DFT results

[PBEsol] orthorhombic Cd1 Hg1 S1 Se1 (Pmm2): density ρ = 6.576 g/cc, mean nearest-neighbour distance = 2.563 Å, length of lattice vector a = 4.230 Å, b-axis length = 4.236 Å, unit-cell parameter c = 5.976 Å, mean distance between the mercury site and the 4 closest atoms = 2.606 Å
[PBE+D3(BJ)] tetragonal niobium pentafluoride (I4/m): density ρ = 3.558 g/cc, mean nearest-neighbour distance = 1.902 Å, length of lattice vector a = 6.553 Å, unit-cell parameter c = 4.084 Å, mean distance between the niobium site and the 6 closest atoms = 1.930 Å [expt.: NbF5 (monoclinic, C2/m): density 3.54 g/cm³ (single crystal)]